{"compound": "Ba2Y2O5", "space_group": "C2/m", "system": "-4.5% uniaxial strain along [100]", "method": "DFT (r2SCAN)", "volume [Å³ per atom]": 17.0}
{"compound": "Hf2CAl", "space_group": "R3m", "method": "r²SCAN+rVV10", "density of states within about 0.2 eV of the Fermi level [states/eV per atom]": 0.276, "mean Fermi velocity [10⁵ m/s]": 5.672}
{"compound": "BaSrTe2", "space_group": "P4/mmm", "system": "at 3 GPa", "method": "GLLB-SC", "theoretical band gap [eV]": 2.97}
{"compound": "Ti3S2Se4", "space_group": "P-3m1", "method": "r²SCAN+D3(BJ)", "density of states within about 0.2 eV of the Fermi level [states/eV per atom]": 0.235}
{"compound": "LiAlSe2", "space_group": "P-4m2", "method": "rev-vdW-DF2", "elastic constant C13 [GPa]": 12.31, "elastic constant C33 [GPa]": 18.24, "elastic constant C44 [GPa]": 11.29, "Poisson's ratio (Hill average)": 0.211}
{"compound": "CsRb2MgCl5", "space_group": "Immm", "method": "DFT-PBEsol", "theoretical smallest direct gap [eV]": 4.697}
{"compound": "Al4As3Sb", "space_group": "Amm2", "method": "hybrid DFT (HSE06)", "theoretical smallest direct gap [eV]": 1.499}
{"compound": "rhombohedral AgSbTe2", "method": "DFT-PBEsol", "bulk modulus [GPa]": 61, "experiment": "AgSbTe2 (Fm-3m): bulk modulus = 45 GPa"}
{"compound": "InGa3Ge4O14", "space_group": "R-3m", "method": "DFT-PBEsol", "formation energy [eV per atom]": -1.65}
{"compound": "L12 TiIr3", "system": "at 2 GPa", "method": "DFT-PBEsol", "lowest optical phonon at the zone centre (negative if imaginary) [cm⁻¹]": 135.9}
{"compound": "chalcopyrite ZnSnP2", "system": "+2% biaxial strain in the (001) plane", "method": "PET-OMat-S+D3(BJ) (machine-learned potential)", "volume [Å³ per atom]": 22.8}
{"compound": "In2C3N6", "space_group": "C2/m", "system": "-3% uniaxial strain along [100]", "method": "B3LYP", "theoretical band gap [eV]": 3.08}
{"compound": "IrNiSi2", "space_group": "Pmc2_1", "method": "DFT (r2SCAN)", "formation energy [eV per atom]": -0.61}
{"compound": "CaScTaPt2", "space_group": "I-4m2", "method": "optB88-vdW", "volume [Å³ per atom]": 21.7}
{"compound": "Cu2Ga2SeSTe2", "space_group": "C2", "method": "AM05", "volume [Å³ per atom]": 23.4}
{"compound": "Mg3Hf3NiPd5", "space_group": "Cmm2", "method": "DFT (r2SCAN)", "volume [Å³ per atom]": 17.1}
{"compound": "CaMg2Al2N4", "space_group": "Cm", "method": "HSEsol", "theoretical smallest direct gap [eV]": 3.462}
{"compound": "NaTlS", "space_group": "P3m1", "method": "hybrid DFT (HSE06)", "mean electron effective mass [electron masses]": 0.23}
{"compound": "NaGaH2", "space_group": "Cmcm", "method": "LAK", "remark": "doubtful: it includes the strain energy of another functional's geometry", "formation energy [eV per atom]": -0.24}
{"compound": "Li2Be2PAs", "space_group": "P-6m2", "method": "PET-OMat-S (machine-learned potential)", "remark": "without LO-TO splitting", "highest zone-center phonon frequency [cm⁻¹]": 650}
{"compound": "Sc2S2Te", "space_group": "Immm", "system": "+3% biaxial strain in the (100) plane", "method": "DFT (LDA)", "volume [Å³ per atom]": 24.3}
{"compound": "MoCo", "space_group": "Pmma", "method": "rVV10", "volume [Å³ per atom]": 13.2}
{"compound": "Sr2Au3Pb", "space_group": "R-3m", "method": "PET-OMat-S (machine-learned potential)", "lowest optical phonon at the zone centre (negative if imaginary) [cm⁻¹]": 24.76}
{"compound": "Ti4N", "space_group": "Pm-3m", "method": "LAK", "volume [Å³ per atom]": 14.9}
{"compound": "La3BiO3", "space_group": "C2/m", "method": "DFT (r2SCAN)", "lowest optical phonon at the zone centre (negative if imaginary) [cm⁻¹]": 44.39}
{"compound": "C3IN", "space_group": "P2_1/m", "method": "r²SCAN+rVV10+SOC", "remark": "doubtful: it relaxed to a cell whose proportions differ from the given one's by over 8%", "volume [Å³ per atom]": 20.6}
{"compound": "Hf3TiRu2Pt2Sb4", "space_group": "C2", "method": "hybrid DFT (HSE06)", "density [g/cm³]": 11.30, "mean distance to the nearest neighbour [Å]": 2.670, "lattice constant a [Å]": 13.94, "lattice constant b [Å]": 6.261, "lattice constant c [Å]": 6.258, "β of the conventional cell [°]": 116.5}
{"compound": "Nb4InC2O", "space_group": "P-6m2", "method": "DFT-PBEsol", "bulk modulus [GPa]": 199}
{"compound": "antiperovskite Y3SnC", "method": "r²SCAN-L", "density of states within about 0.4 eV of the Fermi level [states/eV per atom]": 0.429}
{"compound": "BaCaIn2Al2Te8", "space_group": "P422", "system": "-1% biaxial strain in the (001) plane", "method": "DFT-PBEsol", "energy relative to the unstrained cell [meV/atom]": 1.130, "mean in-plane stress, positive in tension [GPa]": -0.546}
{"compound": "PbBe3TeSSe2", "space_group": "Cm", "method": "WC", "remark": "doubtful", "hole mass (harmonic mean over directions) [m_e]": 0.574}
{"compound": "Ga2InN2Sb", "space_group": "Cm", "method": "DFT (LDA)", "volume [Å³ per atom]": 16.8}